Calculated properties

The point defect Lu_Y (7-fold site) in rhombohedral PdIr2Y4 [R-3m] (1 of 16 replaced) was studied in r2SCAN+SOC, where its substitutional energy equals -0.2 eV.
Within PBEsol, the point defect Pb_As in hexagonal PtLaAs [P6_3/mmc] (1 of 12 replaced) is found to have a substitutional energy of 1.9 eV.
Ti substituting for Ta (site 2 of 2) in Ta4NbIr5 [P4/mmm] (1 in 16) was studied in r²SCAN, where its substitutional energy equals -0.4 eV.
The point defect Zr_Ti in cubic SnCuRhTi [F-43m] (1 of 8 replaced) was studied in WC (remark: doubtful: it includes the strain energy of another functional's geometry), where its substitutional energy equals -0.3 eV.